We ran DFT (r2SCAN) on an O atom (bonded to 1 In and 2 Ga; 3.20 Å from the defect) at an O vacancy holding two H (charge 0; as two H on metals; the missing O was bonded to 1 In and 2 Ga; nearest metals Ga at 1.9 Å, Ga at 2.0 Å, In at 2.2 Å, In at 3.5 Å and Ga at 3.7 Å) in amorphous oxide of In and Ga in the atomic ratio 1:1 (remark: not checked against measurements; a learned potential made the glass; with the core hole its sign may differ) and found that its initial-state O 1s binding-energy shift (relative to its element's mean in the defect-free film) is 0.01 eV and its initial-state O 1s binding-energy shift (relative to the same atom without the defect) is -0.01 eV.

We ran DFT (r2SCAN) on an O atom (bonded to 1 Ga and 2 Zn; 3.33 Å from the defect) at interstitial H (charge +1; as a hydroxyl; nearest metals Ga at 2.4 Å, Zn at 2.5 Å, Zn at 2.7 Å, Zn at 2.7 Å and Zn at 3.2 Å) in InGaZnO₄ in a low-density amorphous state at 4.75 g/cm³ (remark: not checked against measurements; a learned potential made the glass; without the cell's charged background, about 0.2 eV higher per unit of positive charge; with the core hole its sign may differ) and found that its initial-state O 1s binding-energy shift (relative to its element's mean in the defect-free film) is 0.20 eV and its initial-state O 1s binding-energy shift (relative to the same atom without the defect) is 0.19 eV.